Computed values

MACE-MPA-0 (machine-learned potential) run on cubic Ag3AsSe4 (P-43m), Ge incorporated on the As sublattice (Ge_As), 1 in 4 finished: substitution energy = -0.77 eV
mBEEF run on orthorhombic Ta7W5 (Cmmm), neutral missing Ta atom (v_Ta) (next to 7 Ta and 7 W), 24-atom cell, W-rich (remark: doubtful: it includes the strain energy of another functional's geometry) finished: formation energy = 4.28 eV
r2SCAN meta-GGA run on NbV4In (F-43m), neutral V-on-In antisite, 24-atom cell, from the pure elements finished: formation energy = -0.02 eV
r2SCAN meta-GGA run on tetragonal PdNiGe (P4/nmm), Mn incorporated on the Ge sublattice (Mn_Ge), 1 in 8 finished: D(E) averaged from about 0.4 eV below to about 0.4 eV above EF = 0.255 states/eV per atom, spin polarisation of the electronic states near the Fermi level = 4.63 %, total spin magnetic moment of the cell = 5.041 Bohr magnetons, largest atomic spin magnetic moment = 4.110 Bohr magnetons
MACE-MPA-0 (machine-learned potential) run on monoclinic MoNiB2 (P21/m) finished: cell volume per atom = 9.2 Å³ per atom
HSE06 hybrid DFT run on rhombohedral Pd4In3Al (R3), neutral missing Al atom (v_Al), 32-atom cell finished: D(E) averaged from about 0.4 eV below to about 0.4 eV above EF = 0.321 states/eV per atom
DFT-LDA run on (100) monoclinic MnPt2Cu6 surface (C2/m), 21.0 Å film (remark: not the ground state) finished: D(E) averaged from about 0.2 eV below to about 0.2 eV above EF = 0.415 states/eV per atom, spin polarisation of the electronic states near the Fermi level = -6.35 %, largest atomic spin magnetic moment = 3.478 Bohr magnetons
DFT (PBEsol) run on rock-salt SnTe (Fm-3m), Fe incorporated on the Sn sublattice (Fe_Sn), 1 in 16 finished: substitution energy = 1.94 eV